Calculated properties

WC run on Al2CdSe2Te2 (space group C2) finished: calculated lowest direct band-gap energy E_dir = 1.476 eV